DFT results

| Formula | Space group | System | Theory | Result |
|---|---|---|---|---|
| Mn4NiO8 | C2/m | T/K = 300 | r2SCAN+U | lattice thermal conductivity 15 W/(m K); isotopically pure lattice thermal conductivity 15 W/(m K); lattice thermal conductivity in 100 nm grains 9.1 W/(m K); lattice thermal diffusivity 5.4 mm²/s; isochoric heat capacity 2.67 MJ/(m³ K); heat capacity weighted anharmonic linewidth percent of frequency 1.1 |
| RuAlSr4O8 | Cmmm | T/K = 300 | r2SCAN meta-GGA | lattice thermal conductivity (a) 7.3 W/(m K); lattice thermal conductivity (b) 6.4 W/(m K); lattice thermal conductivity (c) 7.2 W/(m K) |